First-principles data

Ca-Hf co-doped wurtzite AlN with 8.33% Ca and 8.33% Hf on the cation sites, film orientation (0001), +3% biaxial strain, Al₄₀Ca₄Hf₄N₄₈ simulation cell, one quasi-random structure | r2SCAN+rVV10 (remark: not checked against measurements) | piezoelectrically stiffened longitudinal sound velocity along the c axis 8.42 km s⁻¹
wurtzite AlN with Ca on 16.7% of the cation sites and Si on 16.7% of the cation sites, (0001) film at 0% biaxial strain, one quasi-random Al32Ca8Si8N48 cell | LDA (remark: not checked against measurements) | piezoelectrically stiffened longitudinal sound velocity along the c axis 9.69 km s⁻¹
wurtzite Al₀.₆₇Sc₀.₃₃N co-doped with Zn on 4.17% of cation sites and O on 4.17% of anion sites, relaxed lattice parameters and positions (zero stress), one Al₃₀Sc₁₆Zn₂N₄₆O₂ SQS, no configurational averaging | HSE06 | piezoelectrically stiffened longitudinal sound velocity along the c axis 8.53 km s⁻¹
AlN (wurtzite, P6_3mc), (0001) thin film under +1% biaxial strain | r²SCAN (remark: not checked against measurements) | piezoelectrically stiffened longitudinal sound velocity along the c axis 10.96 km s⁻¹
wurtzite AlN co-doped with Ti on 8.33% of cation sites and C on 8.33% of anion sites, relaxed lattice parameters and positions (zero stress), one Al₄₄Ti₄C₄N₄₄ SQS, no configurational averaging | r²SCAN | piezoelectrically stiffened longitudinal sound velocity along the c axis 10.44 km s⁻¹
wurtzite AlN with La on 25% of the cation sites, stress-free, one quasi-random Al36La12N48 cell | LDA | piezoelectrically stiffened longitudinal sound velocity along the c axis 7.76 km s⁻¹
wz-AlN with Si and compensating vacancies on 6.25% and 2.08% of the cation lattice sites, respectively, relaxed lattice parameters and positions (zero stress), one Al₄₄Si₃N₄₈ SQS, no configurational averaging | LDA | piezoelectrically stiffened longitudinal sound velocity along the c axis 10.85 km s⁻¹
Sr-Ge co-doped wurtzite GaN with 8.33% Sr and 8.33% Ge on the cation sites, relaxed lattice parameters and positions (zero stress), one Ga₄₀Sr₄Ge₄N₄₈ SQS, no configurational averaging | r²SCAN (remark: not checked against measurements) | piezoelectrically stiffened longitudinal sound velocity along the c axis 7.42 km s⁻¹
wz-AlN with a cation-site In concentration of 4.17%, relaxed lattice parameters and positions (zero stress), one Al₄₆In₂N₄₈ SQS, no configurational averaging | r²SCAN | piezoelectrically stiffened longitudinal sound velocity along the c axis 10.73 km s⁻¹
wurtzite AlN with Zn on 12.5% of the cation sites and Sn on 12.5% of the cation sites, stress-free, one quasi-random Al36Zn6Sn6N48 cell | HSE06 | piezoelectrically stiffened longitudinal sound velocity along the c axis 9.22 km s⁻¹
wz-GaN with a cation-site Sc concentration of 16.7%, film orientation (0001), +1% biaxial strain, Ga₄₀Sc₈N₄₈ simulation cell, one quasi-random structure | LDA (remark: not checked against measurements) | piezoelectrically stiffened longitudinal sound velocity along the c axis 7.38 km s⁻¹
Mg-Zr co-doped wurtzite AlN with 8.33% Mg and 8.33% Zr on the cation sites, film orientation (0001), -1% biaxial strain, Al₄₀Mg₄Zr₄N₄₈ simulation cell, one quasi-random structure | GGA-PBEsol (remark: not checked against measurements) | piezoelectrically stiffened longitudinal sound velocity along the c axis 9.73 km s⁻¹
wurtzite Al0.75Sc0.25N with Ga on 8.33% of the cation sites, stress-free, one quasi-random Al32Sc12Ga4N48 cell | LDA | piezoelectrically stiffened longitudinal sound velocity along the c axis 8.85 km s⁻¹
wurtzite GaN with La on 16.7% of the cation sites, (0001) film at +2% biaxial strain, one quasi-random Ga40La8N48 cell | LDA (remark: not checked against measurements) | piezoelectrically stiffened longitudinal sound velocity along the c axis 6.71 km s⁻¹
wz-Ga₀.₇₅Sc₀.₂₅N with a cation-site La concentration of 16.7%, relaxed lattice parameters and positions (zero stress), one Ga₂₈Sc₁₂La₈N₄₈ SQS, no configurational averaging | GGA-PBEsol (remark: not checked against measurements) | piezoelectrically stiffened longitudinal sound velocity along the c axis 6.22 km s⁻¹
wz-Zn₀.₆₇Mg₀.₃₃O with a cation-site Be concentration of 8.33%, relaxed lattice parameters and positions (zero stress), one Zn₂₈Mg₁₆Be₄O₄₈ SQS, no configurational averaging | HSE06 (remark: not checked against measurements) | piezoelectrically stiffened longitudinal sound velocity along the c axis 7.04 km s⁻¹
wurtzite GaN with Gd on 8.33% of the cation sites, (0001) film at 0% biaxial strain, one quasi-random Ga44Gd4N48 cell | r²SCAN (remark: not checked against measurements) | piezoelectrically stiffened longitudinal sound velocity along the c axis 7.33 km s⁻¹
wurtzite AlN doped with Sc (16.7% of all cation sites), with the dopants filling adjacent c-planes in sequence, fully relaxed Al₄₀Sc₈N₄₈ supercell | r²SCAN | piezoelectrically stiffened longitudinal sound velocity along the c axis 10.17 km s⁻¹
wz-Ga₀.₇₅Sc₀.₂₅N with a cation-site B concentration of 4.17%, relaxed lattice parameters and positions (zero stress), one Ga₃₄Sc₁₂B₂N₄₈ SQS, no configurational averaging | LDA (remark: not checked against measurements) | piezoelectrically stiffened longitudinal sound velocity along the c axis 7.31 km s⁻¹
wz-GaN with a cation-site Sc concentration of 45.8%, relaxed lattice parameters and positions (zero stress), one Ga₂₆Sc₂₂N₄₈ SQS, no configurational averaging | GGA-PBEsol (remark: not checked against measurements) | piezoelectrically stiffened longitudinal sound velocity along the c axis 6.59 km s⁻¹
Ca-Sn co-doped wurtzite AlN with 12.5% Ca and 12.5% Sn on the cation sites, relaxed lattice parameters and positions (zero stress), one Al₃₆Ca₆Sn₆N₄₈ SQS, no configurational averaging | r2SCAN+rVV10 | piezoelectrically stiffened longitudinal sound velocity along the c axis 8.99 km s⁻¹
wz-ZnO with a cation-site Cd concentration of 25%, film orientation (0001), -2% biaxial strain, Zn₃₆Cd₁₂O₄₈ simulation cell, one quasi-random structure | r²SCAN (remark: not checked against measurements) | piezoelectrically stiffened longitudinal sound velocity along the c axis 6.19 km s⁻¹
wurtzite AlN with Sr on 12.5% of the cation sites and Ge on 12.5% of the cation sites, stress-free, one quasi-random Al36Sr6Ge6N48 cell | r²SCAN | piezoelectrically stiffened longitudinal sound velocity along the c axis 9.07 km s⁻¹
wurtzite GaN with Zn on 16.7% of the cation sites and Si on 16.7% of the cation sites, (0001) film at +2% biaxial strain, one quasi-random Ga32Zn8Si8N48 cell | r²SCAN (remark: not checked against measurements) | piezoelectrically stiffened longitudinal sound velocity along the c axis 8.06 km s⁻¹
Li-Hf co-doped wurtzite GaN with 8.33% Li and 16.7% Hf on the cation sites, relaxed lattice parameters and positions (zero stress), one Ga₃₆Hf₈Li₄N₄₈ SQS, no configurational averaging | r2SCAN+rVV10 (remark: not checked against measurements) | piezoelectrically stiffened longitudinal sound velocity along the c axis 6.45 km s⁻¹
wz-GaN with a cation-site Sc concentration of 58.3%, relaxed lattice parameters and positions (zero stress), one Sc₂₈Ga₂₀N₄₈ SQS, no configurational averaging | LDA (remark: not checked against measurements) | piezoelectrically stiffened longitudinal sound velocity along the c axis 6.91 km s⁻¹
wz-GaN with a cation-site Gd concentration of 16.7%, relaxed lattice parameters and positions (zero stress), one Ga₄₀Gd₈N₄₈ SQS, no configurational averaging | GGA-PBEsol (remark: not checked against measurements) | piezoelectrically stiffened longitudinal sound velocity along the c axis 6.55 km s⁻¹
wurtzite Al₀.₇₅Sc₀.₂₅N:Mg (18.8% of cation sites) with compensating N vacancies (6.25% of N sites), relaxed lattice parameters and positions (zero stress), one Al₂₇Sc₁₂Mg₉N₄₅ SQS, no configurational averaging | r²SCAN | piezoelectrically stiffened longitudinal sound velocity along the c axis 7.43 km s⁻¹
Ca-Ge co-doped wurtzite AlN with 25% Ca and 25% Ge on the cation sites, relaxed lattice parameters and positions (zero stress), one Al₂₄Ca₁₂Ge₁₂N₄₈ SQS, no configurational averaging | LDA | piezoelectrically stiffened longitudinal sound velocity along the c axis 8.24 km s⁻¹
wurtzite ZnO with Mg on 33.3% of the cation sites, (0001) film at 0% biaxial strain, one quasi-random Zn32Mg16O48 cell | r²SCAN (remark: not checked against measurements) | piezoelectrically stiffened longitudinal sound velocity along the c axis 6.85 km s⁻¹
wurtzite Ga0.75Sc0.25N with In on 2.08% of the cation sites, stress-free, one quasi-random Ga35Sc12InN48 cell | HSE06 (remark: not checked against measurements) | piezoelectrically stiffened longitudinal sound velocity along the c axis 7.36 km s⁻¹
wurtzite AlN with La on 33.3% of the cation sites, stress-free, one quasi-random Al32La16N48 cell | r2SCAN+rVV10 | piezoelectrically stiffened longitudinal sound velocity along the c axis 7.12 km s⁻¹